Computed values

Q: What does r2SCAN+rVV10 give for Tb7RuI12 (R-3)?
A: The density of states at the Fermi energy is 0.30 per eV per atom.

Q: What does r²SCAN give for Y4Ga2Ge5 (P2/m)?
A: The stiffness matrix element C44 is 62.1 GPa, the stiffness matrix element C55 is 52.3 GPa, the stiffness matrix element C66 is 66.9 GPa, the stiffness matrix element C15 is 2.8 GPa, the stiffness matrix element C25 is -2.7 GPa and the stiffness matrix element C35 is 1.5 GPa.